Pt3O8 [#148] | PBEsol+SOC | DOS within ~0.4 eV of EF 0.622 states/eV per atom
Mg5OSe4 [Immm] | DFT-PBEsol | calculated VBM–CBM gap 1.23 eV
YIn2AlN4 [I-4] | hybrid DFT (HSE06) | calculated Eg^dir 2.634 eV
LuZnAsO [R-3m] | MACE-MPA-0 (machine-learned potential) | bulk modulus B 102 GPa
TiS3 [#63], under biaxial strain of -0.75% in the (010) plane | rVV10 (remark: without LO-TO splitting) | maximum zone-center phonon frequency (no LO-TO splitting) 529 1/cm [experiment: unstrained TiS3 (P21/m): highest zone-centre phonon = 562 cm⁻¹ (298 K, Ag mode, Raman)]
WRuIrCo [#47] | DFT (LDA) | DOS within ~0.2 eV of EF 0.527 states/eV per atom | mean Fermi speed 4.819 10⁵ m/s
Cu2ZrCl6 [#148] | rVV10 | average volume per atom 23.2 A^3/atom
L12 ZrRh3 | r2SCAN-L | DOS within ~0.2 eV of EF 0.891 states/eV per atom | mean Fermi speed 4.331 10⁵ m/s
ZrNbV4 [#216] | hybrid DFT (HSE06) | average volume per atom 15.5 A^3/atom
Al3NP2 [#156] | hybrid DFT (HSE06) | average volume per atom 16.8 A^3/atom
AlRuPdIn [F-43m] | DFT-PBEsol | DOS within ~0.2 eV of EF 0.423 states/eV per atom | mean Fermi speed 4.922 10⁵ m/s | Voigt–Reuss–Hill shear modulus 49.69 GPa | E_Hill 136.4 GPa | C11 213.4 GPa | C12 161.5 GPa
ZrSn2S4Se2 [#8] | HSE06+D3(BJ) | bulk modulus B 41 GPa
Tl2CdPbBr6 [R3] | DFT-PBEsol | heat of formation -0.94 eV per atom
ZrTa2NbB4 [#25] | DFT-PBEsol | DOS within ~0.2 eV of EF 0.239 states/eV per atom | Voigt–Reuss–Hill shear modulus 197.9 GPa | E_Hill 474.0 GPa | νH 0.198 | longitudinal wave speed cL in a polycrystal 7.062 km/s | transverse elastic wave velocity in the polycrystal 4.335 km/s
In3Ga2Tl2P7 [R3m] | GFN1-xTB (tight binding) | average volume per atom 26.0 A^3/atom
Hf2ZrSnSe2S6 [#8] | SOGGA | DOS within ~0.4 eV of EF 0.188 states/eV per atom
Nb3CN2 [Amm2] | DFT (r2SCAN) | average volume per atom 11.7 A^3/atom
K3LaTb2S6 [C2/m] | CAM-B3LYP | calculated VBM–CBM gap 6.06 eV
Hf2Nb2Zn [I4/mmm] | PET-OMat-S (machine-learned potential) | average volume per atom 19.1 A^3/atom
PbSbO2I [#11] | r2SCAN+rVV10 (remark: doubtful) | directional harmonic mean hole mass ⟨1/mh*⟩⁻¹ 1.166 m_0
AuHg2BSe2S2 [#31] | DFT-PBEsol | CBM effective mass 0.21 m_0
Zr2CAs [#194], lattice fixed to that of Ti2CAs | DFT (r2SCAN) | bulk resistivity at room temperature 28.3 μΩ cm
Co3Pt6CuNi2 [C2/m] | EAM (force field) | bulk modulus B 218 GPa
Ge2S3Se [Pm], +2% biaxial strain in the (100) plane | rVV10 | lowest optical phonon frequency at Γ (imaginary shown as negative) 82.57 1/cm
Ga4PN2Sb [#6] | hybrid DFT (HSE06) | bulk modulus B 102 GPa
SiGe [#69], pressurized to 2 GPa | DFT (r2SCAN) | average volume per atom 22.0 A^3/atom
Ba2SrMn2O8 [#166], under biaxial strain of +1.5% in the (0001) plane, other dimensions fixed | MACE-MPA-0 (machine-learned potential) | energy difference ΔE with respect to the unstrained lattice 3.350 meV atom⁻¹ | average in-plane stress (σxx + σyy)/2 (tensile > 0) 2.241 GPa
Ca2PbSb2 [#71] | BEEF-vdW (remark: without LO-TO splitting) | maximum zone-center phonon frequency (no LO-TO splitting) 173 1/cm
BaAuSi3 [#107] | optB88-vdW | average volume per atom 21.4 A^3/atom
Fr2TlScCl6 [#225] | PBE0-1/3 | lowest optical phonon frequency at Γ (imaginary shown as negative) -28.35 1/cm
FeCu3 [P4/mmm] | DFT-PBEsol | DOS within ~0.4 eV of EF 1.023 states/eV per atom | Voigt–Reuss–Hill shear modulus 57.71 GPa | E_Hill 155.3 GPa | C11 201.8 GPa | C12 159.5 GPa | C13 142.3 GPa
La2Y4SnSiC2 [I4/mmm] | DFT-PBEsol | DOS within ~0.4 eV of EF 0.472 states/eV per atom | Voigt–Reuss–Hill shear modulus 55.26 GPa | E_Hill 134.9 GPa | Γ-point frequency of the computational cell's topmost phonon branch 468.2 1/cm | νH 0.220 | longitudinal wave speed cL in a polycrystal 5.230 km/s